Computed values

Compound; Space group; Case; Method; Remark; Energy of substitution [eV]
rhombohedral Co₃NiAs₃S₅; R3, #146; point defect Zn_Co, 1 out of 6; DFT-HSE06; -; 0.20
cubic strontium titanium ruthenium oxide Sr₂TiRuO₆; Fm-3m, #225; point defect Bi_Ru, 1 out of 4; DFT-r2SCAN; -; 1.96
rhombohedral IGZO; R3m, #160; point defect Li_Ga, 1 out of 7; DFT-r2SCAN; -; 3.75
NaAg2AlF6; R-3; Pb substituting for Na, 1 in 4; DFT-HSE06; doubtful: it includes the strain energy of another functional's geometry; 3.95
cubic ScPdCuSn intermetallic; F-43m, #216; point defect Si_Sn, 1 out of 8; DFT-r2SCAN; -; 0.13
cubic barium uranium zinc oxide Ba₂UZnO₆; Fm-3m, #225; point defect Os_U, 1 out of 4; DFT-PBEsol; doubtful; 8.20
stannite Cu2ZnSiTe4; I-42m; Ga substituting for Cu, 1 in 8; PET-OMAD-S (machine-learned potential); -; 0.79
Mg2WRh3; P4/mmm; Pb substituting for Mg, 1 in 8; DFT-HSE06; -; 0.37
δ-Al₃Ni₂; P-3m1, #164; point defect Ga_Ni, 1 out of 12; AM05; doubtful: it includes the strain energy of another functional's geometry; 1.43
monoclinic Ta₃RhCo₈ intermetallic; P2/m, #10; point defect Sc_Ta (next to 12 Co), 1 out of 6; DFT-PBEsol; -; 0.73
GaAl5Sb6; R3; Sn substituting for Ga, 1 in 4; DFT (LDA); -; 1.03
cubic triiron aluminide; Fm-3m, #225; point defect Sb_Fe (next to 8 Fe), 1 out of 24; DFT-PBEsol; -; 1.16
filled skutterudite SrRu₄Sb₁₂; -; point defect Ga_Sb, 1 out of 24; PET-MAD-S 1.6 (machine-learned potential); -; 1.01
orthorhombic scandium zinc rhodium oxide ScZnRhO₄; Imma, #74; point defect Ru_Rh, 1 out of 4; DFT-r2SCAN; -; 0.25
La2FeSnO6; R-3; Zr substituting for La, 1 in 6; r²SCAN+rVV10; "not the ground state; doubtful: it includes the strain energy of another functional's geometry"; 1.42
Mn2IrRhCo2Al2; P-4m2; Ru substituting for Ir, 1 in 4; DFT-PBEsol; -; 0.60
tetragonal ordered Mg₀.₅Cd₀.₅GeP₂; I-4, #82; point defect Zn_Cd, 1 out of 5; DFT-HSE06; doubtful: it includes the strain energy of another functional's geometry; -0.33
hexagonal Mg₁₄InBi intermetallic; P-6m2, #187; point defect Ca_Mg (next to 1 Bi, 1 In and 10 Mg), 1 out of 42; DFT-PBEsol; -; -0.34
triclinic hafnium titanium carbide Hf₅Ti₂C₇; P-1, #2; point defect Ta_Hf (site 3 of 3), 1 out of 10; optB88-vdW; doubtful: it includes the strain energy of another functional's geometry; 0.31
orthorhombic magnesium heptaboride; Imma, #74; point defect Y_Mg (12-fold site), 1 out of 4; DFT-PBEsol; -; 0.73
trigonal zirconium niobium tin sulfide ZrNbSnS₆; P3m1, #156; point defect Se_S (site 5 of 6), 1 out of 24; rev-vdW-DF2; -; 0.40
CuAl2-type iron digermanide; -; point defect Pb_Ge, 1 out of 16; DFT (LDA); doubtful: it includes the strain energy of another functional's geometry; 1.56
hexagonal scandium germanide Sc₅Ge₃; P6₃/mcm, #193; point defect Ag_Sc (15-fold site), 1 out of 20; SCAN+rVV10; doubtful: it includes the strain energy of another functional's geometry; 1.86
tetragonal CaCo₂SiP; I4mm, #107; point defect Ru_Co, 1 out of 10; DFT-r2SCAN; -; -0.47